Calculated properties

We ran HSEsol on L12 TiPd3 and found that its mean density of states in a window of roughly ±0.4 eV centred on EF is 0.546 states/eV per atom.

When AlB2-type magnesium diboride [P6/mmm, no. 191] is calculated with WC, the mean density of states in a window of roughly ±0.4 eV centred on EF is 0.228 states/eV per atom.

When BaNiRuGe2 [I-4m2, no. 119] is calculated with AM05, the calculated VBM–CBM gap is 0.00 eV.

When ordered Sn0.5Si0.5O2 [Cmmm, no. 65] is calculated with LAK (remark: doubtful: it includes the strain energy of another functional's geometry), the ΔEf is -2.27 eV per atom.

When TiMnCo4Sn2 [P4/nmm] (2 + 2 superlattice) is calculated with r2SCAN, the mean density of states in a window of roughly ±0.4 eV centred on EF is 0.383 states/eV per atom, the degree of spin polarisation around EF is 33.93 %, the GH is 91.98 GPa, the Hill Young's modulus EH is 234.1 GPa, the highest spin moment of any atom is 3.571 μB and the Hill-averaged Poisson ratio is 0.273.

When Os2MnCoSn8 [P4212] (2 + 2 superlattice) is calculated with SevenNet-0 (machine-learned potential), the ΔEf is -0.03 eV per atom.

We ran SCAN on YGaCO [P63mc, no. 186] (remark: doubtful: it includes the strain energy of another functional's geometry) and found that its ΔEf is -1.55 eV per atom.

When WCr5 [Cmmm, no. 65] is calculated with BEEF-vdW, the calculated VBM–CBM gap is 0.00 eV.